Crystal, Space group, Functional, Result
tetragonal SrCuTeF, P4/nmm, r2SCAN, Sr–F nearest-neighbor distance 2.51 Å; Cu–Te nearest-neighbor distance 2.66 Å
cubic Co₃NiSi₈, Pm3̄m, r2SCAN, Co–Si nearest-neighbor distance 2.30 Å; Ni–Si nearest-neighbor distance 2.32 Å